- amorphous InGaZnO4 of low density (5.53 g/cm³), O vacancy (charge +1; the missing O was bonded to 2 In and 2 Ga; nearest metals Ga at 1.9 Å, In at 2.1 Å, Ga at 2.5 Å, In at 2.6 Å and Ga at 3.4 Å): LAK on r²SCAN geometries (remark: not checked against measurements; a learned potential made the glass; this form is never the stable one in HSE06) standard deviation of the full EPR spectrum due to In, Ga and H hyperfine splittings 107.3 mT, standard deviation of the complete electron paramagnetic resonance line shape from hyperfine coupling to all indium, gallium and hydrogen nuclei but the single largest contributor 63.0 mT, spin participation ratio (as a fraction of a cell of about 170 atoms) 0.049